Computed values

ordered PbZr₀.₅Ti₀.₅O₃ (R3m, no. 160), substitutional gadolinium impurity at the lead site (GdPb), lattice site of multiplicity 3 and Wyckoff letter a, bonded to 9 O, bond lengths averaging 2.77 Å
functional: r2SCAN
Bader charge on Gd for defect charge state q = +1: 2.24 e

ordered Mg₀.₁₂₅Zn₀.₈₇₅Se (F4̄3m, no. 216), substitutional gadolinium impurity at the magnesium site (GdMg), alloy with ordered site occupancies
functional: r2SCAN
Bader charge on Gd for defect charge state q = +1: 1.83 e